According to r²SCAN, Y$_{2}$RuPt$_{3}$Si$_{4}$ in P-4m2 has a Pt–Si nearest-neighbor distance of 2.41 Å, a Ru–Si nearest-neighbor distance of 2.43 Å and an Y–Pt nearest-neighbor distance of 3.14 Å. At the r²SCAN level, FeIrTe$_{4}$ in P2$_{1}$/c shows an Ir–Te nearest-neighbor distance of 2.68 Å and a Fe–Te nearest-neighbor distance of 2.69 Å. According to r²SCAN, Ag$_{8}$Cr$_{3}$O$_{12}$I$_{2}$ in P6$_{3}$/m has a Cr–O nearest-neighbor distance of 1.63 Å, an Ag–O nearest-neighbor distance of 2.38 Å and an Ag–I nearest-neighbor distance of 2.80 Å. At the r²SCAN level, NaAgZrS3 in P21/m shows a Zr–S nearest-neighbor distance of 2.47 Å, an Ag–S nearest-neighbor distance of 2.48 Å and a Na–S nearest-neighbor distance of 2.76 Å. According to r2SCAN+rVV10, K$_{2}$FeVS$_{4}$ in Fddd has a V–S nearest-neighbor distance of 2.19 Å, a Fe–S nearest-neighbor distance of 2.27 Å and a K–S nearest-neighbor distance of 3.30 Å. At the r2SCAN+rVV10 level, Na$_{2}$PbPuTe$_{4}$ in P2/m shows a Pu–Te nearest-neighbor distance of 3.04 Å, a Na–Te nearest-neighbor distance of 3.18 Å and a Pb–Te nearest-neighbor distance of 3.20 Å. According to r²SCAN, Ba$_{3}$Pt$_{2}$Zn in Pnma has a Pt–Zn nearest-neighbor distance of 2.56 Å and a Ba–Pt nearest-neighbor distance of 3.17 Å. According to r2SCAN+rVV10, KAcTiS$_{4}$ in P2$_{1}$/m has a Ti–S nearest-neighbor distance of 2.24 Å, an Ac–S nearest-neighbor distance of 2.98 Å and a K–S nearest-neighbor distance of 3.21 Å. At the r²SCAN level, YSc2PtGa3Ge2 in Amm2 shows a Pt–Ga nearest-neighbor distance of 2.56 Å, a Ga–Ge nearest-neighbor distance of 2.60 Å, a Sc–Pt nearest-neighbor distance of 2.79 Å and an Y–Pt nearest-neighbor distance of 2.90 Å. At the r²SCAN level, Ti$_{2}$(PO$_{4}$)$_{3}$ in R-3c shows a P–O nearest-neighbor distance of 1.52 Å and a Ti–O nearest-neighbor distance of 1.91 Å. At the r²SCAN level, Li$_{3}$Mg$_{2}$BrO$_{6}$ in C2/m shows a Br–O nearest-neighbor distance of 2.00 Å, a Mg–O nearest-neighbor distance of 2.08 Å and a Li–O nearest-neighbor distance of 2.09 Å. At the r²SCAN level, N$_{2}$H$_{9}$InP$_{2}$O$_{8}$ in Fdd2 shows a N–H nearest-neighbor distance of 1.03 Å, a H–O nearest-neighbor distance of 1.20 Å, a P–O nearest-neighbor distance of 1.52 Å and an In–O nearest-neighbor distance of 2.11 Å. According to r2SCAN+rVV10, Ba2GaBiAs in P21/m has a Ga–As nearest-neighbor distance of 2.37 Å, a Ga–Bi nearest-neighbor distance of 2.81 Å and a Ba–As nearest-neighbor distance of 3.12 Å. At the r2SCAN+rVV10 level, Rb$_{2}$(O$_{2}$)$_{2}$Cl in P4$_{2}$/mnm shows a shortest O–O distance of 1.27 Å, a Rb–O nearest-neighbor distance of 2.90 Å and a Rb–Cl nearest-neighbor distance of 3.34 Å. At the r²SCAN level, Ag2HgCdF8 in F222 shows an Ag–F nearest-neighbor distance of 2.12 Å, a Cd–F nearest-neighbor distance of 2.32 Å and a Hg–F nearest-neighbor distance of 2.36 Å. According to r²SCAN, SrAgP in P-6m2 has an Ag–P nearest-neighbor distance of 2.52 Å and a Sr–P nearest-neighbor distance of 3.31 Å. According to r²SCAN, MgMn$_{4}$Sn$_{6}$ in I-42m has a shortest Mn–Mn distance of 2.58 Å, a Mn–Sn nearest-neighbor distance of 2.61 Å and a Mg–Sn nearest-neighbor distance of 3.23 Å. According to r²SCAN, BaMgZn$_{2}$Ge$_{2}$ in P-3m1 has a Zn–Ge nearest-neighbor distance of 2.53 Å, a Mg–Zn nearest-neighbor distance of 2.86 Å and a Ba–Ge nearest-neighbor distance of 3.37 Å. At the r2SCAN+rVV10 level, Cs₂CePd₃S₆ in Fmmm, orthorhombic shows a Pd–S nearest-neighbor distance of 2.34 Å, a Ce–S nearest-neighbor distance of 2.75 Å and a Cs–S nearest-neighbor distance of 3.39 Å. At the r²SCAN level, TiCoAl in P6$_{3}$/mmc shows a shortest Co–Co distance of 2.40 Å, a Ti–Co nearest-neighbor distance of 2.46 Å, a Ti–Al nearest-neighbor distance of 2.67 Å and a shortest Al–Al distance of 2.69 Å. According to r²SCAN, YCrOSe$_{2}$ in C2/m has a Cr–O nearest-neighbor distance of 2.01 Å, an Y–O nearest-neighbor distance of 2.27 Å and a Cr–Se nearest-neighbor distance of 2.51 Å. At the r2SCAN+U level, MgV$_{2}$O$_{2}$F$_{6}$ in C2 shows a V–O nearest-neighbor distance of 1.64 Å, a Mg–F nearest-neighbor distance of 1.89 Å and a V–F nearest-neighbor distance of 1.92 Å. According to r²SCAN, tricopper silicide in Pm-3m has a shortest Cu–Cu distance of 2.54 Å and a Cu–Si nearest-neighbor distance of 2.54 Å. At the r²SCAN level, Li$_{2}$PbUSe$_{4}$ in P2/m shows a U–Se nearest-neighbor distance of 2.79 Å, a Li–Se nearest-neighbor distance of 2.81 Å and a Pb–Se nearest-neighbor distance of 3.03 Å. At the r²SCAN level, YZnB$_{5}$O$_{10}$ in P2$_{1}$/c shows a B–O nearest-neighbor distance of 1.34 Å, a Zn–O nearest-neighbor distance of 2.03 Å and an Y–O nearest-neighbor distance of 2.25 Å. According to r2SCAN+rVV10, Ba2PdCl6 in P21/c has a Pd–Cl nearest-neighbor distance of 2.31 Å and a Ba–Cl nearest-neighbor distance of 3.03 Å. At the r²SCAN level, NiPd$_{4}$ in R-3m shows a Ni–Pd nearest-neighbor distance of 2.57 Å and a shortest Pd–Pd distance of 2.74 Å. At the r2SCAN+rVV10 level, Pb$_{2}$Pa$_{2}$Se$_{7}$ in Imm2 shows a Pb–Se nearest-neighbor distance of 2.78 Å and a Pa–Se nearest-neighbor distance of 2.83 Å. At the r²SCAN level, SrNi4P2 in R-3m shows a Ni–P nearest-neighbor distance of 2.22 Å and a Sr–P nearest-neighbor distance of 3.14 Å. According to r²SCAN, La$_{2}$MgN$_{2}$Cl$_{2}$ in I4/mmm has a Mg–N nearest-neighbor distance of 2.08 Å, a La–N nearest-neighbor distance of 2.58 Å and a Mg–Cl nearest-neighbor distance of 2.83 Å. According to r2SCAN+rVV10, Ac$_{3}$Bi$_{2}$Te in Immm has an Ac–Bi nearest-neighbor distance of 3.38 Å and an Ac–Te nearest-neighbor distance of 3.40 Å. At the r²SCAN level, LaCo4P12 in Im-3 shows a shortest P–P distance of 2.25 Å, a Co–P nearest-neighbor distance of 2.26 Å and a La–P nearest-neighbor distance of 3.01 Å.